{"compound": "ordered Hf0.5Zr0.5O2", "space_group": "P-1", "system": "Co_i defect, an ordered alloy", "method": "r2SCAN with HSE06 band edges", "remark": "a lower state may be missing; such peaks were too low in GaN", "emission peak if radiative (hole capture at charge +1) [eV]": 1.90}
{"compound": "scandium substituted for one silicon atom 0.4 Å beneath the scandium-terminated (010) surface of ScSi", "system": "axes c < a < b", "method": "RPBE on rescaled rev-vdW-DF2 geometries", "remark": "the same calculation in rev-vdW-DF2 missed its lab check on pure metals; run without spin, though it may be magnetic; reference state: run without spin, though it may be magnetic", "segregation energy (from the like site 5.4 Å deep, negative if this site is favored) [eV]": -0.56}
{"compound": "bond-breaking step CHOH* → CH* + OH* on η2-CuAl(001) (b < c < a) terminated in Al/Cu", "method": "rev-vdW-DF2", "remark": "this method missed its lab check", "activation barrier from the adsorbed reactant [eV]": 0.25}
{"compound": "hexagonal TiSi2", "space_group": "P6_222", "system": "C40 structure, in shear on (0001) along [01-10], other stresses relaxed", "method": "DFT (r2SCAN)", "distance between the Si-Si neighbours that the load stretches most (at 17.5% shear strain) [Å]": 2.682, "distance between the Si-Si neighbours that the load stretches most (at 21% shear strain) [Å]": 2.754, "distance between the Si-Si neighbours that the load stretches most (at 23.5% shear strain) [Å]": 2.821, "distance between the Si-Si neighbours that the load stretches most (at 24.5% shear strain) [Å]": 2.855, "distance between the Si-Si neighbours that the load stretches most (at 25.4% shear strain) [Å]": 2.890, "distance between the Si-Si neighbours that the load stretches most (at 26.2% shear strain) [Å]": 2.931}
{"compound": "Ge", "system": "(In_Ge–F_i) defect complex, at the measured lattice, charge 0, C1 but nearly Cs symmetry, local vibrational mode: the highest of 2, mainly a stretch of Ge-F", "method": "DFT (r2SCAN)", "remark": "the cell may be too small", "harmonic wavenumber [cm-1]": 549, "harmonic wavenumber (64-site cell, one k-point) [cm-1]": 544}
{"compound": "a-Si3N4 with NH2 and NH surface densities of 4.3 and 4.3 nm⁻²", "system": "band of the Si-N stretch of NH2 bonded to Si (3 modes per cell) at the reacting site before the step N-H* + Hf(NMe2)4 → N-Hf(NMe2)3* + HNMe2, 1.2 nm² cell", "method": "r2SCAN+rVV10", "remark": "one small patch, and a learned potential made the glass", "mean length of the stretching bonds [Å]": 1.724, "Cartesian force constant between the bond's two atoms (along the bond) [eV/Å²]": 20.9, "share of the named motion in the band [%]": 78}
{"compound": "amorphous mixed oxide of indium, gallium and zinc in the atomic proportions 5:1:6", "system": "In atom (bonded to 5 O; 3.82 Å from the defect) at an O vacancy with one H 2.5 Å away (charge -1; as H on metal; the missing O was bonded to 2 In and 2 Zn; the metals nearest to the vacant site are In at 1.6 Å, In at 1.9 Å, In at 2.5 Å, Zn at 2.5 Å and Zn at 2.8 Å)", "method": "LAK on r2SCAN geometries", "remark": "such values missed their lab check, which had only other elements; a learned potential made the glass; it may ionize in a larger cell; metals trap two of the electrons, and in HSE06 such forms are almost never as stable as charge +1; includes a lasting rearrangement of the glass", "quadrupole coupling C_Q of ¹¹⁵In [MHz]": 230}
{"compound": "hydroxylated (101) face of α-cristobalite SiO2 with 4.9 OH nm⁻² present as single silanols", "system": "band of the O-H stretch of weakly hydrogen-bonded OH bonded to Si (the higher in wavenumber of 2 such; one mode per cell) at the reacting site after the step O-MoOCl3* + NH3 → O-MoOCl2(NH2)* + HCl (earlier: MoOCl4 binds at O-H and loses Cl as HCl), 1.6 nm² cell", "method": "DFT-PBEsol", "remark": "not checked against measurements; the product may have lower forms; rough, from few k-points", "infrared intensity (per cell, summed over both in-plane directions) [km/mol]": 370}
{"compound": "4H-SiC", "system": "Cd_Si defect, 4H polytype, hexagonal (h) Si site, charge +1, 3 unpaired electrons, no free-carrier scattering, 1e20 defects/cm³, averaged over directions", "method": "r2SCAN + T-matrix and Boltzmann transport", "remark": "this method missed its lab check on dopants that give free carriers; the defect's scattering is probably a little low; leaves out scattering by the defect's spin or reorientation", "lattice thermal conductivity at 300 K (with only the defect's force-constant change) [W/(m K)]": 227}
{"compound": "reaction Mo(PhEt)2(g) + 8 HCOOH(g) → Mo(s) + PhEt(g) + 16 CO(g) + 13 H2(g)", "system": "PhEt: ethylbenzene", "method": "optB88-vdW//rev-vdW-DF2", "remark": "this method missed its lab check, putting depositions too far uphill", "electronic reaction energy [eV]": 18.01, "reaction free energy with each gas at 1 bar (200 °C) [eV]": 0.46, "reaction free energy with each gas at 1 bar (300 °C) [eV]": -2.49, "reaction free energy with each gas at 1 bar (400 °C) [eV]": -5.45}
{"compound": "C vacancy with added 2 H near the interface of nitrided SiO2 on the polar faces of 4H-SiC", "system": "3.8 Å into the 4H-SiC from interface 1, the Si face, (0001), of 4H-SiC against nitrided SiO2", "method": "hybrid DFT (HSE06)", "remark": "one site in one model; shallow levels aren't counted", "stable charge with the Fermi level at the VBM of 4H-SiC [e]": 2, "stable charge with the Fermi level at the CBM of 4H-SiC [e]": -2}
{"compound": "fluorinated (-111) facet of m-HfO2 carrying 18.3 F per square nanometre", "system": "ligand transfer F* + Al(CH3)3 → CH3* + AlF(CH3)2, which hands CH3 to a top Hf atom (originally bonded to 5 F and 3 O), 1.31 nm² cell", "method": "RPBE//r2SCAN+rVV10", "remark": "not checked against measurements; the starting site has a lower form; the surface is metastable, as it has a lower form", "energy of the most strongly bound state found (relative to the separated reactants) [eV]": -0.11, "reaction energy (from the most strongly bound state found to the separated products) [eV]": 0.50}
{"compound": "interstitial F at the coincident interface between θ-phase CuAl2(001) with Al termination and WC-prototype TaN(0001) with N termination", "system": "one solute atom per 1.08 nm², matched at 3:15 surface cells, rotated by 15°, TaN strained by 0.1% and -3.7%", "method": "DFT (r2SCAN)", "remark": "not checked against measurements; an idealized interface, with no sites tried inside the TaN; it's nearly two separate defects in one place; the fracture surfaces are metastable; the host has moments that may be an artifact; the conductor would break within itself first", "free-surface segregation energy from an interstitial site in bulk CuAl2 (negative if bound) (solute on the CuAl2 fracture surface) [eV]": -1.66}
{"compound": "GaAs", "system": "(O_As–H_i) defect complex, charge +1, spin 1/2, about Cs symmetry, nucleus: O with 1 H at 0.99 Å and 2 Ga at 2.02 to 2.03 Å, part of the defect, 3.24 Å from the atom with the most spin", "method": "r2SCAN on HSE06 geometries", "remark": "this charge is never the stable one; in a test radical the isotropic part was over 25% off the all-electron value", "isotropic ¹⁷O hyperfine coupling a [MHz]": -93.2, "axial ¹⁷O hyperfine coupling b (A∥ = a + 2b) [MHz]": -9.99}
{"compound": "tetragonal TaP", "space_group": "I4_1md", "system": "cleavage along the (100) plane, NbAs-type structure, a cut that shares one atomic plane's atoms between the two sides, with P outermost on one side and Ta and P on the other", "method": "DFT (r2SCAN)", "remark": "r2SCAN probably overstates the clean faces' magnetism", "largest atomic magnetic moment (at a rigid opening of 1.9 Å) [μB]": 0.31, "largest atomic magnetic moment (at a rigid opening of 2.6 Å) [μB]": 0.45, "largest atomic magnetic moment (at a rigid opening of 3.6 Å) [μB]": 0.48, "largest atomic magnetic moment (rigidly separated, far apart) [μB]": 0.50}
{"compound": "surface reaction AlH2Cl* → AlH2* + Cl* on aluminum-terminated D023-ZrAl3(110)", "method": "harmonic transition-state theory on r2SCAN+rVV10//rev-vdW-DF2", "remark": "the same calculation in rev-vdW-DF2 missed its lab check on barriers", "log10 of the forward rate constant in s⁻¹ (200 °C)": 8.5, "log10 of the forward rate constant in s⁻¹ (300 °C)": 9.3, "log10 of the forward rate constant in s⁻¹ (400 °C)": 9.8, "log10 of the backward rate constant in s⁻¹ (300 °C, per site at unit coverages)": 10.7, "log10 of the reaction probability per collision from the gas (300 °C)": 0.0}
{"compound": "Rh interstitial in a-MgAl2O4", "system": "charge +3, mean over cells' lowest sites", "method": "DFT (r2SCAN)", "remark": "a learned potential made the glass", "Bader charge of Rh [e]": 1.29, "net spin moment [μB]": 0.0}
{"compound": "cubic Ni", "space_group": "Fm-3m", "system": "freestanding 1.21-nm-thick (100)-oriented thin film, 7 atomic layers", "method": "DFT-PBEsol", "largest atomic magnetic moment [μB]": 0.72, "lowest atomic magnetic moment (negative if opposed to the largest) [μB]": 0.61, "net sum of the atomic magnetic moments (per 7-atom cell) [μB]": 4.63}
{"compound": "Ga-Zn-O in the amorphous phase (Ga:Zn at. ratio 5:1)", "system": "O atom (bonded to 3 Ga; 3.91 Å from the defect) at interstitial H (charge -1; as H on metal; nearest metals Ga at 1.7 Å, Zn at 1.7 Å, Ga at 3.0 Å, Ga at 3.1 Å and Ga at 3.2 Å)", "method": "LAK on r2SCAN geometries", "remark": "such values missed their lab check; a learned potential made the glass; usually not the lowest form at this charge; includes a lasting rearrangement of the glass", "quadrupole coupling C_Q of ¹⁷O [MHz]": 4.47}
{"compound": "bare (110) face of InP", "system": "surface In atom (bonded to 3 P, and to F of the adsorbate; 0.4 Å below the adsorbate-free surface's top heavy atom; one of 2 alike) beside reacted SF6 (split into F3S (with no bond to the surface), 2 × F (on In) and F (on P)), coverage 0.68 per nm²", "method": "r2SCAN on r2SCAN+rVV10 geometries", "remark": "other products may be lower", "Bader charge of In (ground state) [e]": 1.10, "Bader charge of In (with the core hole, counting its charge) [e]": 1.29}
{"compound": "rhombohedral ZnInGaO4", "space_group": "R3m", "system": "Zr_In defect, ordered model, charge +1, no free-carrier scattering, 1e20 defects/cm³", "method": "HSE06 (partly with r2SCAN force constants) + T-matrix and Boltzmann transport", "remark": "the same calculation in r2SCAN missed its lab check on dopants that give free carriers; the defect's scattering is probably a little low; the change in the bonds probably reaches beyond the atoms calculated; the real, disordered material conducts heat much less well", "lattice thermal conductivity at 300 K (along c) [W/(m K)]": 16.3}
{"compound": "In-Zn-O in the amorphous phase (In:Zn at. ratio 1:2)", "system": "Zn atom (neighbours O at 1.89, 2.01, 2.02 and 2.03 Å; nearest metal Zn at 2.72 Å; 2.65 Å from the defect) at an O vacancy (charge +2; the missing O was bonded to 1 In and 3 Zn; nearest metals Zn at 1.9 Å, Zn at 2.3 Å, In at 2.3 Å, Zn at 2.6 Å and Zn at 2.9 Å)", "method": "LAK on r2SCAN geometries", "remark": "such values missed their lab check; a learned potential made the glass", "quadrupole coupling C_Q of ⁶⁷Zn [MHz]": 32.7, "field-gradient asymmetry η": 0.44}
{"compound": "zincblende Si0.5Ge0.5", "system": "(P_Ge–V_Ge) defect complex, an ordered alloy, net spin 1 μB at charge 0 and 0 μB at charge -1", "method": "DFT (r2SCAN)", "remark": "the same atoms are lower as another defect; it has rearranged away from the named sites", "mass-weighted displacement ΔQ between the charge states (0/-1) [amu^½ Å]": 6.21, "largest displacement of an atom between the charge states (0/-1) [Å]": 0.65}
{"compound": "tetragonal Ta4N5", "space_group": "I4/m", "system": "Au diffusing interstitially", "method": "RPBE on r2SCAN geometries", "remark": "not checked against measurements; a lower, disordered structure isn't counted", "migration barrier (along [001]) [eV]": 3.70, "upper bound on the migration barrier (in all three dimensions) [eV]": 4.17, "solution energy at the highest saddle (against bulk Au) [eV]": 9.79}